F4 Li1 Mo1 (P2₁/c, no. 14)
functional: HSE06
theoretical smallest direct band-gap energy Eg,dir: 4.06 eV

Al2 Si1 Sr2 (C2/m, no. 12)
functional: r2SCAN
interband ε2 averaged over 800–2500 nm: 18

Al1 Mg1 Zn1 (Pnma, no. 62)
functional: r2SCAN
plasma frequency ωp: 5.84 eV
Fermi velocity vF (rms): 9.41 ×10⁵ m/s
λ × ρ0: 14.4 ×10⁻¹⁶ Ω m²
lowest plasma frequency ωp: 4.43 eV
max. plasma freq.: 6.66 eV
product of bulk resistivity and mean free path (ρ0λ) along the optimal axis: 11.3 ×10⁻¹⁶ Ω m²

Co2 Ir1 (Cmcm, no. 63)
functional: r2SCAN
magnitude of the spin contribution to the cobalt magnetic moment in the presence of SOC: 2.02 μ_B
magnitude of the spin contribution to the iridium magnetic moment in the presence of SOC: 0.72 μ_B
net μ_spin (SOC): 4.49 μB per formula unit

Ge1 Pt2 Sn1 Zr2 (Pm, no. 6)
functional: r2SCAN
Zr 4d orbital occupancy per atom: 2.9
DOS-weighted average of E − E_VBM over occupied Zr 4d states: -2.29 eV
Pt 5d orbital occupancy per atom: 8.8
DOS-weighted average of E − E_VBM over occupied Pt 5d states: -3.91 eV
Sn 5s orbital occupancy per atom: 1.4
DOS-weighted average of E − E_VBM over occupied Sn 5s states: -7.66 eV

Y5PtGa2 (Pbam)
functional: r2SCAN
NN Y–Pt separation: 2.83 Å
NN Y–Ga separation: 3.01 Å

As2 P3 Te1 Y6 (C2/m, no. 12)
functional: r2SCAN
shear modulus: 58.2 GPa
E-modulus: 142 GPa
Poisson's ratio ν: 0.22
density: 5.11 g/cc
hydrostatic bulk modulus: 83.6 GPa
universal anisotropy index (5G_V/GR + KV/KR − 6): 0.48

O3 Pb2 (Pmn2₁, no. 31)
functional: r2SCAN
hull distance: 93 meV/atom
E_coh: 3.84 eV/atom
density: 10.49 g/cc
formation energy with SOC: -0.903 eV/atom
expt.: O3 Pb2 (P21/c): formation enthalpy = -491.7 kJ/mol (298 K); O3 Pb2 (monoclinic, P21/c): density = 10.05 g/cm³